DFT results

Q: What does rSCAN give for CN2NbW2 in P3m1?
A: The density of states within about 0.2 eV of the Fermi level is 0.306 states/eV per atom.

Q: What does r2SCAN+rVV10 give for SrEu3O4 in Pm-3m (remark: doubtful)?
A: The density of states within about 0.2 eV of the Fermi level is 0.439 states/eV per atom and the spin polarisation near the Fermi level is 84.55 %.

Task: estimate the PBE+D3(BJ) result for Au5Sb in R32 (+1.6% biaxial strain in the (0001) plane) (remark: doubtful).
Answer: density of states within about 0.2 eV of the Fermi level 0.245 states/eV per atom

Task: estimate the SCAN result for CSi3Sn2 in P3m1 (biaxially strained by +3% in the (0001) plane) (remark: doubtful: the average over energy may be far from the value at the Fermi level itself, and can even change the other way).
Answer: density of states within about 0.2 eV of the Fermi level 0.078 states/eV per atom

Task: estimate the r2SCAN result for Ba2O6TiV in P4/mmm (ε_[001] = +3%, uniaxial).
Answer: density of states within about 0.2 eV of the Fermi level 0.157 states/eV per atom, spin polarisation near the Fermi level 99.95 %, largest spin moment on one atom 1.053 μB, energy relative to the unstrained cell 6.727 meV/atom and uniaxial stress, positive in tension 5.780 GPa

Task: estimate the rev-vdW-DF2 result for CdO6Sc2Sn in P-6m2 (with the lattice vectors of CdIn2SnO6).
Answer: density of states within about 0.2 eV of the Fermi level 0.072 states/eV per atom

Q: What does PBE give for NaSn3 in Pm-3m?
A: The density of states within about 0.2 eV of the Fermi level is 0.431 states/eV per atom.

Task: estimate the SCAN result for α-Sr2CrO4 in I4/mmm.
Answer: density of states within about 0.2 eV of the Fermi level 0.406 states/eV per atom, spin polarisation near the Fermi level 100 % and largest spin moment on one atom 1.967 μB

Task: estimate the PBE result for MoN2Nb in Pmm2 (biaxially strained by -1.2% in the (001) plane).
Answer: density of states within about 0.2 eV of the Fermi level 0.393 states/eV per atom, energy relative to the unstrained cell 7.363 meV/atom and mean in-plane stress, positive in tension -9.468 GPa

Q: What does PBEsol give for MnSi2Ti in P2_1 (ε_[001] = -1%, uniaxial)?
A: The density of states within about 0.2 eV of the Fermi level is 0.641 states/eV per atom, the spin polarisation near the Fermi level is 4.03 %, the largest spin moment on one atom is 0.573 μB, the energy relative to the unstrained cell is 0.839 meV/atom and the uniaxial stress, positive in tension is -2.033 GPa.

Task: estimate the PBE result for Cr2N5Nb3 in C2/m.
Answer: density of states within about 0.2 eV of the Fermi level 0.475 states/eV per atom, spin polarisation near the Fermi level 18.17 %, shear modulus (Hill average) 126.0 GPa, Young's modulus (Hill average) 327.4 GPa, largest spin moment on one atom 2.175 μB and Poisson's ratio (Hill average) 0.299

Q: What does r2SCAN+D3(BJ) give for FLi2N in P-6m2 (at 10 GPa)?
A: The density of states within about 0.2 eV of the Fermi level is 0.095 states/eV per atom.